Computed values

gas-phase ligand exchange Ni(CH2CHCH2)Cp + Al(CH3)3 → Ni(CH3)Cp + Al(CH2CHCH2)(CH3)2 by PBE0-D3(BJ)//ωB97X-D3(BJ) (remark: not checked against measurements; spin-contaminated) → enthalpy of the singlet transition state for step 1 of 2 relative to the separated reactants at 298 K 30.1 kJ mol⁻¹
gas-phase oxidative addition IrCp(CO) + SiH4 → IrH(SiH3)Cp(CO) by ωB97M-V//ωB97X-D3(BJ) (remark: this method missed its lab check on activation energies; part of the path wasn't followed, so the barrier may be higher; strong spin-orbit coupling is left out) → transition-state enthalpy at 298 K (relative to the separated reactants, triplet path) 4.9 kJ/mol
gas-phase ligand exchange Ir(acac)(CO)2 + AlI3 → IrI(CO)2 + Al(acac)I2, acac: acetylacetonate by PW6B95-D3(BJ)//ωB97X-D3(BJ) (remark: not checked against measurements; one step's saddle wasn't found in DFT) → enthalpy of the singlet transition state for step 1 of 2 relative to the separated reactants at 298 K -86.5 kJ mol⁻¹
gas-phase ligand exchange Ir(MeCp)(chd) + AlH3 → IrH(chd) + AlH2(MeCp), chd: 1,3-cyclohexadiene by r2SCAN-D4//ωB97X-D3(BJ) (remark: not checked against measurements) → enthalpy of the singlet transition state for step 1 of 2 relative to the separated reactants at 298 K 8.5 kJ mol⁻¹
gas-phase ligand exchange Ti(N(CH3)2)3Cp + BH3 → TiH(N(CH3)2)2Cp + BH2N(CH3)2 by r2SCAN-D4//ωB97X-D3(BJ) (remark: not checked against measurements) → enthalpy of the singlet transition state for step 2 of 2 relative to the separated reactants at 298 K -102.7 kJ mol⁻¹
gas-phase reaction Si(OCH3)3(CH2CH2CH3) + Si(NH2)4 → Si(NH2)(OCH3)2(CH2CH2CH3) + Si(NH2)3(OCH3), second reactant: a molecular model of an amino group; surface modeled: silicon nitride by PBE0-D3(BJ)//ωB97X-D3(BJ) (remark: not checked against measurements; a lower saddle may exist) → enthalpy of the singlet transition state for step 2 of 2 relative to the separated reactants at 298 K 67.8 kJ mol⁻¹
the gas-phase oxidative addition Mo(CH2CHCH2)Cp(CO) + H2 → MoH2(CH2CHCH2)Cp(CO) by r2SCAN-D4//ωB97X-D3(BJ) (remark: the same calculation in ωB97M-V missed its lab check on activation energies) → enthalpy of the singlet transition state for step 2 of 2 relative to the separated reactants at 298 K -89.1 kJ mol⁻¹
the gas-phase ligand exchange Ni(CH2CHCH2)Cp + BH3 → NiHCp + BH2CH2CHCH2 by ωB97M-V//ωB97X-D3(BJ) (remark: not checked against measurements) → enthalpy of the singlet transition state for step 1 of 2 relative to the separated reactants at 298 K 20.2 kJ mol⁻¹
gas-phase protolysis Ru(C2H5)Cp(CO)2 + HCl → RuCpCl(CO)2 + C2H6 by PBE0-D3(BJ)//ωB97X-D3(BJ) (remark: the same calculation in ωB97M-V missed its lab check on activation energies; one step's saddle wasn't found in DFT) → enthalpy of the singlet transition state for step 1 of 2 relative to the separated reactants at 298 K 73.0 kJ mol⁻¹
gas-phase oxidative addition of N2H4 to RhCl(CO) to form Rh(NH2)2Cl(CO) by CCSD(T)//ωB97X-D3(BJ) (remark: the same calculation in ωB97M-V missed its lab check on activation energies; part of the path wasn't followed, so the barrier may be higher; a far lower saddle may exist; its basis overbinds saddles with such heavy atoms, so the barrier is probably too low) → transition-state enthalpy at 298 K (relative to the separated reactants, triplet path) 41.7 kJ/mol
the gas-phase silylation MoO2Cl2 + Si2H6 → MoO2(SiH3)Cl + SiH3Cl by PW6B95-D3(BJ)//ωB97X-D3(BJ) (remark: not checked against measurements; DFT didn't confirm the whole path; part of the path wasn't followed, so the barrier may be higher) → ΔH‡ (298 K, singlet, vs. separated reactants) 117.1 kJ mol⁻¹
exchange reaction MoO2F2(g) + AlH(CH3)2(g) → MoH(O)2F(g) + Al(CH3)2F(g) by ωB97M-V//ωB97X-D3(BJ) (remark: not checked against measurements) → enthalpy of the singlet transition state for step 2 of 2 relative to the separated reactants at 298 K -119.5 kJ mol⁻¹
the gas-phase protolysis RhCl(CO)2 + N2H4 → Rh(NH2NH)(CO)2 + HCl by PW6B95-D3(BJ)//ωB97X-D3(BJ) (remark: the same calculation in ωB97M-V missed its lab check on activation energies) → enthalpy of the singlet transition state for step 1 of 2 relative to the separated reactants at 298 K -54.4 kJ mol⁻¹
the gas-phase ligand exchange NbF5 + AlH3 → NbHF4 + AlH2F by ωB97M-V//ωB97X-D3(BJ) (remark: not checked against measurements) → enthalpy of the singlet transition state for step 2 of 2 relative to the separated reactants at 298 K -87.3 kJ mol⁻¹
the gas-phase reaction HN(CH3)2 + SiCl(OSiH3)3 → HCl + Si(OSiH3)3(N(CH3)2), second reactant: a molecular model of a chloride; surface modeled: silica by PW6B95-D3(BJ)//ωB97X-D3(BJ) (remark: not checked against measurements) → enthalpy of the singlet transition state for step 1 of 2 relative to the separated reactants at 298 K -1.0 kJ mol⁻¹
gas-phase reaction HfCl4 + SiH3OSiOSiH3 → Hf(SiCl(OSiH3)2)Cl3, second reactant: a molecular model of a twofold Si, which is a silylene; surface modeled: silica by r2SCAN-D4//ωB97X-D3(BJ) (remark: not checked against measurements) → enthalpy of the singlet transition state for step 2 of 2 relative to the separated reactants at 298 K -50.1 kJ mol⁻¹